The reaction Si3H8(g) → Si3H7* + H* (dissociative adsorption) at two bonded surface atoms (bare Si and bare Si) on otherwise saturated H/Si(110) surface (computational cell spanning 1.25 nm^2) was studied in HSE06-D3(BJ)//r²SCAN+rVV10 (remark: r2SCAN+rVV10 missed its lab check on barriers), where its energy barrier relative to the adsorbed reactants equals 0.43 eV, its E_TS relative to the separated reactants equals -0.41 eV, its reverse barrier equals 2.27 eV and its overall activation energy (maximum energy increase from any state to any later state) equals 0.43 eV.
The reaction O-H* + O-SiPh(OMe)2* → (O)2SiPh(OMe)* + MeOH (later ligand exchange; following O-H* + SiPh(OMe)3 → O-SiPh(OMe)2* + MeOH; the grafted Si is bonded to one O of the surface) on amorphous SiO2 with 4.1 OH per nm² (1.45 nm² cell) was studied in RPBE//r²SCAN+rVV10 (remark: r2SCAN+rVV10 missed its lab check on barriers; a lower path may exist; may be largely strain; one patch of a glass that a learned potential made), where its activation barrier equals 1.81 eV and its E_a,rev (from adsorbed products) equals 0.99 eV.
The reaction InMe3 → InMe2* + Me* (InMe3 = trimethylindium) on bare TiN(100) (1.16 nm² cell) was studied in r²SCAN+rVV10 (remark: this method missed its lab check on barriers; a structure isn't fully relaxed), where its activation energy from the adsorbed state equals 0.64 eV and its TS energy relative to separated reactants equals -0.85 eV.
Within rev-vdW-DF2//r²SCAN+rVV10, the reaction C4H12NOSi* + H2 → C4H13NOSi + H* at a full inhibitor layer of bis(dimethylamino)dimethylsilane (bound by SiMe2(NMe2)2 + H* → SiC4H12N* + C2H7N; 1.8 per nm²) on a-Al2O3 with an OH site density of 7.2 sites/nm² (1.11 nm² periodic slab model) (remark: r2SCAN+rVV10 missed its lab check on layers' densities and losses; an unconfirmed saddle; one patch of a glass that a learned potential made; the slab has a lower form) is found to have an activation energy from the adsorbed state of 1.87 eV and a TS energy relative to separated reactants of 1.80 eV.
The reaction C2H2(g) → C2H2* (addition to dangling bonds; one C atom bonds to each site) at two top atoms that surface each other across a trough (bare Ge and bare Ge) on otherwise hydrogen-covered silicon (110) surface (1.25 nm² simulation cell) was studied in HSE06-D3(BJ)//r²SCAN+rVV10 (remark: r2SCAN+rVV10 missed its lab check on barriers; a lower path may exist), where its activation barrier relative to the adsorbed state equals 0.11 eV, its transition state energy with respect to the isolated reactants equals -0.10 eV, its reverse barrier equals 2.26 eV and its overall activation energy, largest rise from any state to a later one equals 0.11 eV.
The reaction NH2* + butanal → N=C4H8* + H2O on amorphous Si3N4, surface groups: 4.3 NH2/nm² + 4.3 NH/nm² (1.16 nm² periodic slab model) was studied in HSE06-D3(BJ)//r²SCAN+rVV10 (remark: r2SCAN+rVV10 missed its lab check on barriers; its edge-sharing tetrahedra may be unusually reactive; one patch of a glass that a learned potential made; the slab has a lower form), where its activation energy from the adsorbed state equals 1.49 eV and its TS energy relative to separated reactants equals 0.75 eV.